Computed values

* bare NiAl(110) against amorphous SiO2 terminated by 4.1 OH per nm², initial uptake of Mo(CO)6 with no inhibitor, precursor at 10 Pa: transition-state theory on r2SCAN+rVV10 (no better than guessing on published processes) (remark: this method missed its lab check on sticking probabilities; first steps on ideal surfaces, not a film's selectivity; one patch of a glass that a learned potential made; the slab has a lower form; this approach missed its lab check on selectivity) log10 of the uptake rate on NiAl(110) over that on SiO2 (150 °C) 9.9, log10 of the uptake rate on NiAl(110) over that on SiO2 (250 °C) 7.9